Calculated properties

| compound | symmetry | system | functional | result |
|---|---|---|---|---|
| Mn-Co compound MnCo₈ | I4/mmm, No. 139 | - | r2SCAN | net magnetic moment 2.00 μB/atom |
| Au-Cd compound Au₃Cd₇ | C2/m, No. 12 | without spin polarization | r2SCAN | density 11.49 g/cm³; cohesive energy 1.91 eV/atom; states at Fermi level 0.305 per eV per atom |
| beta-TaON | P21/c | - | HSE06 | lattice thermal conductivity in its best direction at 300 K by the Boltzmann equation in HSE06 26.39 W/(m K) |
| RbLiTiF6 | P21/c | - | TASK | calculated excess of the least direct gap over the band gap in TASK 0.00 eV |